Simulation summary

PF3 on (010)-oriented NiSi with a mixed Ni/Si terminating layer (crystal axes chosen so that b < a < c); r²SCAN+rVV10//rev-vdW-DF2 (remark: the same calculation in rev-vdW-DF2 missed its lab check); adsorption energy (negative if bound): -1.32 eV; formation energy (against HF(g), PH3(g) and H2(g)): -2.72 eV
gaseous SH(OEt), name: ethoxohydridosulfur; G0W0@ωB97X-D3(BJ)//ωB97X-D3(BJ); binding energy of occupied level 7 (counted from the highest, with levels of like energy grouped): 15.0 eV; binding energy of occupied level 8 (counted from the highest, with levels of like energy grouped): 16.6 eV; binding energy of occupied level 9 (counted from the highest, with levels of like energy grouped): 17.2 eV